DFT results

| crystal | system | method | remark | energy required to remove the S atom to a free atom, with the Fermi level at the VBM of amorphous InGaZnO₄ [eV] | E_b(S) at E_F = midgap of a-InGaZnO₄ (vs. free S atom, E_b > 0 means bound) [eV] |
|---|---|---|---|---|---|
| V_O–S complex near the a-SiO₂/a-InGaZnO₄ interface | 0.8 Å deep in a-InGaZnO₄, measured from interface 1 | HSE | one site in one model; a lower structure may be missing; includes a wider rearrangement of the stack; an unsure charge correction; not checked against measurements | 5.64 | 3.02 |